Computed values

We ran DD-PBE0 on HSE06 geometries on the complex formed by Lu at the Hf position and Zr at the Hf position in monoclinic hafnia (spin-1/2 center with charge 0 and roughly C1 symmetry) and found that its total spin population on the Hf atoms is -0.03 electrons, its total spin population on the Lu atoms is 0.00 electrons, its total spin population on the O atoms is 1.03 electrons and its total spin population on the Zr atoms is 0.00 electrons. We ran r2SCAN on HSE06 geometries on the complex formed by Sr at the Hf position and Ta at the Hf position in ordered Hf<sub>0.5</sub>Zr<sub>0.5</sub>O<sub>2</sub> (space group Pc, No. 7) (polar orthorhombic polymorph, (001) planes occupied alternately by hafnium and zirconium, defect with net charge 0, electron spin 1/2 and symmetry close to C1) (remark: this charge is never the stable one) and found that its total spin population on the Hf atoms is -0.02 electrons, its total spin population on the O atoms is 1.00 electrons, its total spin population on the Sr atoms is 0.02 electrons, its total spin population on the Ta atoms is 0.00 electrons and its total spin population on the Zr atoms is -0.01 electrons. When Hf on Y's site next to Zr on Y's site in cubic Y2O3 (space group Ia-3) (charge +1, spin 1/2, on the Y site with 6 O at a mean 2.28 Å and the Y site with 6 O at a mean 2.28 Å, about C1 symmetry) is calculated with PBEsol on HSE06 geometries, the total spin population on the Hf atoms is 0.01 electrons, the total spin population on the O atoms is 0.40 electrons, the total spin population on the Y atoms is 0.33 electrons and the total spin population on the Zr atoms is 0.26 electrons. We ran r2SCAN on HSE06 geometries on Mn at the Hf position in hafnon (hafnium silicate) (net charge +1, S = 2 spin state, roughly Cs-symmetric) (remark: the ground state is unsure) and found that its total spin population on the Hf atoms is -0.01 electrons, its total spin population on the Mn atoms is 2.95 electrons, its total spin population on the O atoms is 1.06 electrons and its total spin population on the Si atoms is 0.00 electrons. We ran PBEsol on HSE06 geometries on the complex formed by Hf at the In position and Mg at the In position in bixbyite indium(III) oxide (net charge +1, electron spin 1/2, host In sites with 6 bonds to O averaging 2.18 Å and 6 averaging 2.19 Å, symmetry close to C1) and found that its total spin population on the Hf atoms is 0.00 electrons, its total spin population on the In atoms is -0.01 electrons, its total spin population on the Mg atoms is 0.00 electrons and its total spin population on the O atoms is 1.02 electrons.